Task: estimate the MACE-MPA-0 (machine-learned potential) result for Cu3Pt (space group Pm-3m).
Answer: bulk modulus 154 GPa

Q: What does PET-OMat-S (machine-learned potential) give for AlGa5P2As4 (space group #1)?
A: The bulk modulus is 65 GPa.

Task: estimate the SevenNet-0 (machine-learned potential) result for InGaAl2O6 (space group R32).
Answer: bulk modulus 197 GPa

Q: What does DFT (LDA) give for Sc2VN3 (space group #164)?
A: The bulk modulus is 275 GPa.

Q: What does DFT-PBEsol give for Cd2YBiO4Br2 (space group Pm)?
A: The bulk modulus is 35 GPa.

Q: What does DFT-PBE give for AlIn3 (space group #221)?
A: The bulk modulus is 40 GPa.

Task: estimate the MEAM (force field) result for Ni2Cu5 (space group #12).
Answer: bulk modulus 155 GPa

Q: What does PET-OMat-S (machine-learned potential) give for Fe6AsP2 (space group #174)?
A: The bulk modulus is 196 GPa.